Calculated properties

hexagonal rubidium peroxide (P62, hexagonal) by HSE06 hybrid DFT -> calculated minimum direct energy gap 1.99 eV